DFT results

## F_O in a-InGaZnO4 (cooling rate 270 K/ps), average over sites
HSE06 results
remark: a learned potential made the glass; not checked against measurements; the sites that gave a value needn't be typical
Fermi level, counted upwards from the conduction band minimum, at which the ion takes two electrons and parts into a neutral O vacancy and a distant ion (charge +1): 0.52 eV

## Cl_O in amorphous In-Ga-Zn-O (In:Ga:Zn = 1:3:2), average over sites
r2SCAN results
remark: a learned potential made the glass; not checked against measurements
Fermi level, counted upwards from the conduction band minimum, at which the ion takes two electrons and parts into a neutral O vacancy and a distant ion (charge +1): 0.24 eV

## F_O in amorphous In-Ga-Zn-O (In:Ga:Zn = 2:1:2), oxygen site, original nearest neighbors: Ga 1.90 Å, Zn 2.05 Å, Zn 2.05 Å, Zn 2.05 Å
HSE06 results
remark: a learned potential made the glass; not checked against measurements; one site in one model
Fermi level, counted upwards from the conduction band minimum, at which the ion takes two electrons and parts into a neutral O vacancy and a distant ion (charge +1): 0.92 eV

## F on O's site in amorphous In-Zn oxide (In:Zn = 1:3), at an O site originally bonded to Zn at 1.96 Å, Zn at 1.96 Å, Zn at 2.00 Å, Zn at 2.05 Å
HSE06 results
remark: a learned potential made the glass; not checked against measurements; one site in one model
Fermi level, counted upwards from the conduction band minimum, at which the ion takes two electrons and parts into a neutral O vacancy and a distant ion (charge +1): 1.02 eV